Calculated properties

formula & symmetry & method & K0 [GPa] & experiment \\
\hline
AgCu5Sc4 & Amm2, no. 38 & r2SCAN & 102 & - \\
Pt2RhSc & C2/m, no. 12 & PBEsol & 224 & - \\
In3Bi3Te2Se4 & P1 & GAM & 15 & - \\
CoCu3Ti4 & I4mm, no. 107 & PET-OMat-S (machine-learned potential) & 133 & - \\
scheelite-type CaMoO4 & I4_1/a, no. 88 & PBEsol & 82 & bulk modulus 83 GPa \\
ordered Mg0.5Zn0.5SiP2 & I-4, no. 82 & r2SCAN & 86 & - \\
NbSbZr2 & P4/mmm, no. 123 & PBEsol & 130 & - \\
InAl2As2Sb & Cm & r2SCAN & 63 & - \\